rev-vdW-DF2 predicts that atomic O adsorbed on Mo/Si-terminated tetragonal MoSi2(110) has a q<sub>Bader</sub>(ads) of -1.51 e, an adsorbate-induced work function change, one adsorbate per 1.25 nm² of 0.07 eV and a highest-frequency harmonic mode of the adsorbate of 505 1/cm.

B2GP-PLYP-D3(BJ)//ωB97X-D3(BJ) gives the gas-phase dissociative electron attachment e⁻ + InF3(C2H4) → InF2(C2H4) + F⁻ (remark: not checked against measurements) a 0 K thermochemical limit for the reaction of 1.28 eV.